When the (101) surface of Zr4CoPd [P4/mcc] (6.2 Å film) is calculated with r²SCAN, the average nearest-neighbour interatomic distance is 2.583 Å, the slab thickness d between the centres of the outermost atoms is 4.670 Å and the closest atom–atom distance is 2.451 Å.

We ran r²SCAN on the (11-20) rhombohedral Al4PtRu3 surface [No. 166] (thickness t = 4.2 Å) and found that its average nearest-neighbour interatomic distance is 2.548 Å, its slab thickness d between the centres of the outermost atoms is 2.138 Å and its closest atom–atom distance is 2.542 Å.

When the (10-11) rhombohedral In2Au4Sb surface [No. 166] (thickness t = 6.2 Å) is calculated with r²SCAN, the average nearest-neighbour interatomic distance is 2.790 Å, the slab thickness d between the centres of the outermost atoms is 5.218 Å and the closest atom–atom distance is 2.746 Å.

When the (001) orthorhombic VYO3 surface [No. 62] (thickness t = 5.2 Å) is calculated with r²SCAN, the average nearest-neighbour interatomic distance is 1.978 Å, the slab thickness d between the centres of the outermost atoms is 4.236 Å and the closest atom–atom distance is 1.850 Å.

We ran HSE on the (100) tetragonal RuCs4O4 surface [No. 87] (thickness t = 8.5 Å) (remark: not the ground state) and found that its average nearest-neighbour interatomic distance is 2.303 Å, its slab thickness d between the centres of the outermost atoms is 7.975 Å and its closest atom–atom distance is 1.850 Å.

When the (110) surface of CoPt2 [I4/mmm] (5.7 Å film) is calculated with r²SCAN, the average nearest-neighbour interatomic distance is 2.599 Å, the slab thickness d between the centres of the outermost atoms is 3.781 Å and the closest atom–atom distance is 2.569 Å.

We ran r²SCAN on the (110) tetragonal ZnLa2Ca surface [No. 99] (thickness t = 12.9 Å) and found that its average nearest-neighbour interatomic distance is 3.160 Å, its slab thickness d between the centres of the outermost atoms is 10.51 Å and its closest atom–atom distance is 3.048 Å.

We ran r²SCAN on the (10-10) hexagonal Al3NiTa2 surface [No. 194] (thickness t = 8.8 Å) and found that its average nearest-neighbour interatomic distance is 2.574 Å, its slab thickness d between the centres of the outermost atoms is 7.600 Å and its closest atom–atom distance is 2.442 Å.

When the (010) monoclinic Zr6N5O surface [No. 12] (thickness t = 9.7 Å) is calculated with r²SCAN, the average nearest-neighbour interatomic distance is 2.203 Å, the slab thickness d between the centres of the outermost atoms is 8.123 Å and the closest atom–atom distance is 2.122 Å.

We ran r²SCAN on the (10-10) hexagonal Ti6GeSi2 surface [No. 189] (thickness t = 11.9 Å) and found that its average nearest-neighbour interatomic distance is 2.578 Å, its slab thickness d between the centres of the outermost atoms is 10.34 Å and its closest atom–atom distance is 2.535 Å.

We ran r²SCAN on the (010) orthorhombic Al3AgTi2 surface [No. 65] (thickness t = 6.2 Å) and found that its average nearest-neighbour interatomic distance is 2.784 Å, its slab thickness d between the centres of the outermost atoms is 4.160 Å and its closest atom–atom distance is 2.784 Å.

When the (110) monoclinic Ge4C surface [No. 12] (thickness t = 10.8 Å) is calculated with GGA-PBEsol, the average nearest-neighbour interatomic distance is 2.073 Å, the slab thickness d between the centres of the outermost atoms is 9.966 Å and the closest atom–atom distance is 1.892 Å.

We ran r²SCAN on the (100) tetragonal CuIrSr2O6 surface [No. 87] (thickness t = 10.6 Å) (remark: not the ground state) and found that its average nearest-neighbour interatomic distance is 2.009 Å, its slab thickness d between the centres of the outermost atoms is 10.10 Å and its closest atom–atom distance is 1.784 Å.

We ran r²SCAN on the (100) monoclinic Pd2Sc2Ge surface [No. 15] (thickness t = 8.5 Å) and found that its average nearest-neighbour interatomic distance is 2.607 Å, its slab thickness d between the centres of the outermost atoms is 6.746 Å and its closest atom–atom distance is 2.563 Å.

When the (100) tetragonal TiSc4N4 surface [No. 87] (thickness t = 13.9 Å) is calculated with r²SCAN, the average nearest-neighbour interatomic distance is 2.094 Å, the slab thickness d between the centres of the outermost atoms is 13.32 Å and the closest atom–atom distance is 1.942 Å.

We ran r²SCAN on the (100) tetragonal Ni4Pt4Fe surface [No. 139] (thickness t = 7.8 Å) and found that its average nearest-neighbour interatomic distance is 2.478 Å, its slab thickness d between the centres of the outermost atoms is 6.588 Å and its closest atom–atom distance is 2.388 Å.